formula & symmetry & theory & result \\
\hline
CsLaF4 & P4/mmm & r²SCAN & volume 19.7 Å³ per atom \\
rhombohedral Na₃MoO₃F₃ & R3 & r2SCAN+rVV10 & energy of formation -2.66 eV per atom \\
rhombohedral ZnGeP₂S₆ & R3 & r2SCAN+D4 & density 2.93 g/cm³; energy above competing phases 91 meV/atom \\
rhombohedral bismuth cadmium iodide (BiCdI₂) & R-3m & rev-vdW-DF2 & net moment 0.00 μB per atom \\